formula & symmetry & system & theory & remark & specific surface energy [J m-2] \\
\hline
Nb$_2$ZnAl$_5$ & P4/mmm & (100) surface plane & r2SCAN & - & 2.12 \\
Rb$_4$Hf$_4$Ge$_3$O$_{16}$ & P-4 & (100) surface plane & r2SCAN & - & 0.69 \\
Cs$_3$LiHfO$_4$ & P2$_1$/m & (100) surface plane & r2SCAN & - & 0.23 \\
RuBe$_3$ & Pmma & (100) surface plane & r2SCAN & may be polar & 2.53 \\
gamma-AgI & - & (110) surface plane & r²SCAN+rVV10 & - & 0.18 \\
SiTe$_2$ & I-42d & (112) surface plane & r²SCAN+rVV10 & - & 0.53 \\
ZrTa$_2$B$_6$ & P6/mmm & (10-12) surface plane & r2SCAN & - & 2.50 \\
Ba$_3$AlO$_4$F & I4/mcm & (101) surface plane & r2SCAN & - & 0.70 \\
Co3IrGe3Sb6Te3 & R-3 & (11-20) surface, no spin & r2SCAN & may be polar & 0.97 \\
Th$_2$NiC$_2$ & I4/mmm & (110) surface plane, no spin & r2SCAN & - & 1.17 \\
Bi2MoO6 & Pca21 & (131) surface & r2SCAN & - & 0.56 \\
Zr$_5$Te$_4$ & I4/m & (120) surface plane & r2SCAN & - & 0.63 \\
LiScPt & Cmcm & (001) surface plane & r²SCAN+rVV10 & - & 1.32 \\
ordered HgGa$_2$Ge$_{0.5}$Si$_{0.5}$P$_4$ & P2 & (10-1) surface plane & r2SCAN & - & 0.74 \\
Sc$_7$Ti$_4$N$_{12}$ & P-1 & (1-10) surface plane & r2SCAN & - & 1.46 \\
PbZrO$_3$ & R3m & (01-15) surface plane & r2SCAN & - & 1.12 \\
FeAlN$_2$ & P-4m2 & (104) surface plane & r2SCAN & may be polar & 2.43 \\
Sc$_3$B$_3$N & P-3m1 & (0001) surface plane & PBEsol & - & 1.17 \\
Li2MgTa2Nb2O8 & P2/m & (001) surface & r2SCAN & - & 1.13 \\
Zn$_3$Ga$_9$O$_{16}$ & P-4m2 & (001) surface plane & r2SCAN & - & 0.68 \\
Ge$_2$Sb$_2$S$_7$ & Fdd2 & (001) surface plane & r2SCAN & - & 0.23 \\
TaNb$_2$B$_3$O$_{12}$ & I4$_1$/amd & (116) surface plane & r2SCAN & - & 1.01 \\
BaLa$_2$Th(BO$_3$)$_4$ & P-1 & (001) surface plane & r2SCAN & - & 0.76 \\
CaYZn$_4$ & Immm & (010) surface plane & r2SCAN & - & 1.04 \\
LiPd$_2$Ga & P6$_3$/mmc & (10-13) surface plane & r2SCAN & - & 1.04 \\
Ti$_3$Ru$_3$AsP$_2$ & P-6 & (11-21) surface plane & r²SCAN+rVV10 & - & 1.87 \\
TbBiO$_3$ & R-3 & (0001) surface plane & r2SCAN & - & 0.24 \\
OF$_2$ & Aea2 & (100) surface plane & r2SCAN & - & 0.03 \\
Co$_2$AlRh$_3$S$_8$ & R3m & (01-12) surface plane & r²SCAN+rVV10 & - & 0.96 \\
TlInGaI$_3$ & P2$_1$/m & (001) surface plane & r²SCAN+rVV10 & perhaps lowered by a distortion & 0.26 \\
half-Heusler LiAlSi & - & (331) surface plane & r2SCAN & perhaps lowered by a distortion & 0.44 \\
Hf2Si3 & Pmmn & (110) surface & r²SCAN+rVV10 & - & 1.95 \\